DFT results

SbP₅(0 0 1) surface (P2₁/m), 10.8 Å thin film / HSE (remark: doubtful: it includes the strain energy of another functional's geometry) / surface energy 0.31 J/m2
Cs2TiBr5I (I4mm), (100) surface, 11.5 Å film / PET-MAD-S 1.6 (machine-learned potential) / surface energy 0.11 J/m2
AuZr₃(1 1 0) surface (P4/mmm), 11.3 Å thin film / GGA-PBEsol / surface energy 1.78 J/m2
Al₄Pt₂Co(101̄1) surface (R3̄m), 10.7 Å thin film / PET-OMat-S (machine-learned potential) / surface energy 1.66 J/m2
Zn₄Sc₃Si₂(101̄0) surface (P6̄2m), 16.7 Å thin film / SOGGA (remark: doubtful: it includes the strain energy of another functional's geometry) / surface energy 1.83 J/m2
MnPt6Zn5 (Cmmm), (010) surface, 18.1 Å film / GGA-PBEsol (remark: not the ground state) / surface energy 1.86 J/m2
Zn₃Pt₂Rh(1 0 1) surface (P4/mmm), 11.4 Å thin film / BEEF-vdW / surface energy 1.69 J/m2
Al2O3 (C2/c), (010) surface, 5.7 Å film / GGA-PBEsol / surface energy 1.67 J/m2 [measured: Al2O3 (phase not stated): mean surface energy = 0.905 J/m² (polycrystal)]
NiCo₂Fe₃(112̄0) surface (P3m1), 7.3 Å thin film / MEAM (force field) (remark: not the ground state) / surface energy 2.21 J/m2
Ce₂N₂Se(112̄0) surface (P3̄m1), 3.9 Å thin film / HSE12 (remark: doubtful: it includes the strain energy of another functional's geometry) / surface energy 0.94 J/m2
MnCaF₆(0 1 0) surface (C2/m), 11.4 Å thin film / LDA (remark: doubtful: it includes the strain energy of another functional's geometry) / surface energy 0.66 J/m2
GaCoZr₂(1 1 0) surface (P2₁/m), 9.1 Å thin film / PET-OMat-S (machine-learned potential) / surface energy 1.88 J/m2
In₆Cu₃Co(112̄0) surface (P3m1), 8.9 Å thin film / BEEF-vdW (remark: doubtful: it includes the strain energy of another functional's geometry) / surface energy 0.57 J/m2
ordered Cd₀.₆Zn₀.₄Se₀.₄Te₀.₆(1 0 0) surface (Imm2), 6.5 Å thin film / r2SCAN+rVV10 / surface energy 0.42 J/m2
RuBa₂O₂Se₂(0 1 0) surface (C2/m), 4.0 Å thin film / GGA-PBEsol / surface energy 0.62 J/m2
AlPd₈Fe₂(1 0 0) surface (C2/m), 19.8 Å thin film / GGA-PBEsol / surface energy 2.11 J/m2